Simulation summary

1. amorphous Ta2O5 with 4.7 OH per nm², reaction O-H* + HfCl4 → O-HfCl3* + HCl, 1.27 nm² cell: ωB97M-V//r2SCAN+rVV10 (remark: not checked against measurements; one patch of a glass that a learned potential made; other bonds change too; the slab has a lower form) overall reaction energy, separated reactants to separated products -1.63 eV, energy of desorption of the volatile product 0.23 eV
2. hydroxylated (-111) face of monoclinic-phase HfO2 with singly coordinated OH at 2.3 nm⁻² and bridging OH at 2.3 nm⁻², band of the O-H stretch of OH bonded to Hf and Zn (one mode per cell) at the reacting site after the step O-H* + ZnEt2 → O-ZnEt* + C2H6, 1.3 nm² cell: rev-vdW-DF2 (remark: the product may have lower forms) average length of the stretching bonds 0.974 Å
3. clean, 2×1-reconstructed (001) face of silicon, band of the twist of SiH2 bonded to C and Ge (mixed with the rock of CH3 bonded to Si; one mode per cell) at the reacting site after the step SiH3CH3(g) → SiH2CH3* + H* (at the two atoms of one dimer (bare Si and bare Ge)), 2.4 nm² cell: DFT-PBEsol (remark: the product may have lower forms) harmonic frequency 572 1/cm
4. 8-formula-unit anatase TiO2 supercell with 6 Sn substituted for Ti, one quasi-random cell, stress-free, space group C2/m, the ideal anatase cell's axes a ≤ b: DFT-PBEsol (remark: the same calculation in r2SCAN+rVV10 missed its lab check) wavenumber of the soft transverse optical phonon polarised along a 239 1/cm, frequency of the b-polarised soft phonon 250 1/cm, frequency of the c-polarised soft phonon 413 1/cm, ratio of the soft-mode dielectric strength to the ionic permittivity along a 0.21, soft-mode fraction of the ionic dielectric constant along b 0.44, soft-mode dielectric strength normalised to the sum over all polar phonons (E ∥ c) 0.36
5. otherwise H-covered GaN(0001), strained by +1.5% in its plane, reaction CH3* + H* → CH4(g) (recombinative desorption) at two neighbouring top atoms (Ga-CH3 and Ga-H), H on three top atoms in four, 1.08 nm² cell: r2SCAN+rVV10 (remark: this method missed its lab check on barriers) barrier height 2.54 eV, Eb,rev referenced to the adsorbed products 0.59 eV
6. O-covered Mo(110) (0.50 ML, threefold sites, 2×1), C atom (in CH3; bonded to 3 H, and to 3 Mo of the surface) of reacted AlMe3 (split into C2H6Al (on O) and CH3 (on Mo)), coverage 0.89 per nm²: RPBE ΔSCF on r2SCAN+rVV10 geometries (remark: not checked against measurements; other products may be lower) C 1s core-level shift (CLS) referenced to C coordinated by 3 H and Al in the free AlMe3 molecule, aligned to the vacuum level by adding the adsorbate-free surface's work function -0.74 eV
7. pristine Ir(111), Cl atom (in ClSi; bonded to Si) of reacted SiH3Cl (split into ClSi (on Ir) and 3 × H (on Ir)), coverage 0.98 per nm²: r2SCAN ΔSCF on r2SCAN+rVV10 geometries (remark: its lab check passed, but had no case like this; other products may be lower) binding energy Eb of the chlorine 2p3/2 level with respect to the Fermi energy after calibration to one experimental line 199.60 eV
8. amorphous indium gallium zinc oxide with an atomic ratio of In:Ga:Zn = 2:2:1, O atom (bonded to 2 In, 1 Ga and 1 Zn at 1.81 to 2.51 Å), defect-free, quenched sample 8: r2SCAN with semicore states (remark: such values missed their lab check; a learned potential made the glass; the sign means little, as η is near 1) ¹⁷O quadrupolar coupling constant C_Q -2.50 MHz
9. amorphous In-Ga-Zn oxide (In:Ga:Zn = 3:1:1), O atom (bonded to 3 In; to 4 In without the defect; 2.72 Å from the defect) at interstitial H (charge +1; as a hydroxyl; nearest metals Zn at 2.5 Å, In at 2.7 Å, Zn at 2.7 Å, In at 2.8 Å and Zn at 2.8 Å): LAK on r2SCAN geometries (remark: such values missed their lab check; a learned potential made the glass) ¹⁷O quadrupolar coupling constant C_Q 3.99 MHz
10. rhodium (211) surface with adsorbed SiCl, 1.07 nm² cell: rev-vdW-DF2 (remark: the surface itself rearranges) φ (coverage 11.2 nm⁻²) 5.19 eV, mean Bader charge per adsorbate at 11.2 per nm² 0.69 e
11. second intermediate in the aqueous cleavage of the Si-N bond of SiF3-NHSiH3 (a cluster model of silicon nitride) by water (helped by ethylenediamine), 3 further explicit waters, etchant at 1 mol/L, associative path; at this point: adduct: B3LYP-D4/C-PCM length of the Si–N bond to the leaving group 1.724 Å, length of the new Si-O bond 1.659 Å, angle subtended at the central atom by the added group and the leaving group 124 deg
12. AlMe2Cl adsorbed on α-quartz SiO2(0001) with 9.7 F per nm², coverage 0.70 per nm², intact: HSE06-D3//r2SCAN+rVV10 (remark: not checked against measurements; counts from the monomer, though the vapour can be largely dimers; at best metastable, as a reacted form is lower in r2SCAN+rVV10) adsorption energy (negative if bound) -0.55 eV
13. isolated Ar⁰–Lu⁰ atom pair, lowest electronic state found, relative to the separate atoms: scalar-relativistic MP2 (remark: not checked against measurements) interatomic potential energy U(r) at r = 0.45 Å 2415.8 eV, interatomic potential energy U(r) at r = 0.5 Å 1722.7 eV, interatomic potential energy U(r) at r = 0.6 Å 936.0 eV, interatomic potential energy U(r) at r = 0.7 Å 551.6 eV, interatomic potential energy U(r) at r = 0.8 Å 338.7 eV, interatomic potential energy U(r) at r = 0.9 Å 211.6 eV
14. gaseous CoMe2, name: dimethylcobalt: ωB97M-V//ωB97X-D3(BJ) electronic energy of the doublet relative to the quartet 0.58 eV
15. aqueous conversion of [Al(C3H5O3)(H2O)4]²⁺ (octahedral, singlet, ligand bound by 1 alcohol OH and 1 carboxyl O, protonated at coordinated alcohol O) to [Al(C3H5O3)(H2O)5]²⁺ (octahedral, singlet, ligand bound by 1 carboxyl O, protonated at alcohol O), balanced by liquid water; ligand, in any protonation state: L-lactate: ωB97M-V/SMD//B3LYP-D4 with no outer waters (remark: not checked against measurements) ΔG⦵ at 25 °C 20.0 kJ mol⁻¹
16. O-site Cl dopant in amorphous InGaZnO (In/Ga/Zn = 1/1/4), mean over sites: DD-PBE0 (remark: a learned potential made the glass; not checked against measurements; some of its traps are shallow in r2SCAN, and may ionise in a larger cell) (+/−) charge transition level below the CBM -0.29 eV
17. reaction Al(iPr-amd)(CH3)* → Al(iPr-amd)* + CH3* on Cu(111), iPr-amd: N,N'-diisopropylacetamidinate: rev-vdW-DF2 Al-C separation at the saddle point for the dissociating bond 2.93 Å, magnitude of the imaginary frequency at the transition state in the rigid-slab approximation 71 1/cm, net Bader charge of the adsorbate at the transition state 0.70 e, zero-point energy correction to the forward activation energy -0.02 eV
18. Br-covered Al(111) (0.9 Br atoms per nm² on the terrace), etch step *AlBr + *Br → AlBr2(g) (the Al is an adatom, and takes Br from the terrace), 1.10 nm² cell: r2SCAN+rVV10 (remark: the open-shell product is less sure) ΔE_ZPE for the reaction to the separated products -0.02 eV
19. an isolated pair of neutral Al and Os atoms, lowest electronic state found, head-on collision, by centre-of-mass energy: scalar-relativistic LDA (remark: not checked against measurements; lacks spin-orbit coupling, which matters here) classical turning point at 1 eV 1.697 Å, classical turning point at 3 eV 1.634 Å, classical turning point at 10 eV 1.482 Å, classical turning point at 30 eV 1.273 Å, classical turning point at 100 eV 1.016 Å
20. bare amorphous InGaZnO4, etch step *GaF2 + HF(g) → *GaF2-F + H (on 1 O) (HF splitting its H-F bond; once the site has reacted with 2 HF), 1.16 nm² cell: RPBE//r2SCAN+rVV10 (remark: not checked against measurements; one patch of a glass that a learned potential made) adsorption energy of the unreacted molecule (negative = exothermic) -0.29 eV
21. O-precovered Ru(0001) (0.25 ML, hcp sites, 2×2), Mo atom (bonded to 4 N, and to O and Ru of the surface) of intact adsorbed Mo(NMe2)4, coverage 0.99 per nm²: r2SCAN ΔSCF on r2SCAN+rVV10 geometries (remark: not checked against measurements; partly dissociated, with a bond stretched by over 18%; less sure for a transition metal in a compound) core-level Mo 3d5/2 binding-energy shift (relative to Mo bonded to 4 N in gaseous Mo(NMe2)4, after adding the adsorbate-free surface's work function) 0.72 eV, initial-state part of the Mo 3d5/2 shift (relative to Mo bonded to 4 N in gaseous Mo(NMe2)4, after adding the adsorbate-free surface's work function) 3.94 eV, final-state (screening) part of the Mo 3d5/2 shift (relative to Mo bonded to 4 N in gaseous Mo(NMe2)4, after adding the adsorbate-free surface's work function) -3.22 eV
22. gaseous RuMeF2, name: difluoro(methyl)ruthenium: r2SCAN-D4//ωB97X-D3(BJ) (remark: not checked against measurements) vertical ionization potential 9.39 eV, vertical electron affinity 1.63 eV, adiabatic electron affinity Eea 1.74 eV, VDE of the anion 1.84 eV
23. amorphous indium-zinc oxide (1:5 In:Zn), O atom (bonded to 4 Zn; 3.78 Å from the defect) at an O vacancy holding two H (charge +2; as one H on metal and a hydroxyl; the missing O was bonded to 3 In; nearest metals In at 2.1 Å, In at 2.2 Å, In at 2.9 Å, Zn at 3.5 Å and In at 3.6 Å): DFT-r2SCAN (remark: not checked against measurements; a learned potential made the glass; without the cell's charged background, about 0.2 eV higher per unit of positive charge; with the core hole its sign may differ) initial-state ΔBE(O 1s) vs. the O mean in the defect-free film 0.31 eV, initial-state ΔBE(O 1s) vs. the same atom without the defect 0.17 eV
24. MgCl2(10-14) facet, reaction Mg* + 2 Cl* + NMe3(g) → Mg vacancy + MgCl2(NMe3)(g) at a top Mg atom (originally bonded to 5 Cl), 1.56 nm² cell: rev-vdW-DF2//r2SCAN+rVV10 (remark: not checked against measurements) net reaction energy per atom removed 1.79 eV